Computed values

| Crystal | System | Theory | Remark | Quadrupole coupling C_Q of ⁷¹Ga [MHz] | Field-gradient asymmetry η |
|---|---|---|---|---|---|
| amorphous InGaZnO4 of low density (5.24 g/cm³) | Ga atom (bonded to 4 O at 1.82 to 1.88 Å), defect-free, quenched sample 4 | r2SCAN meta-GGA | such values missed their lab check; a learned potential made the glass | 14.6 | 0.68 |